Simulation summary

* sulvanite-type Cu3NbSe4: HSEsol, of the electrons alone, at long wavelengths optical birefringence 0.000, index of refraction (n) 2.498
* BaGa2GeS6 (P1, triclinic): r²SCAN K_0 35 GPa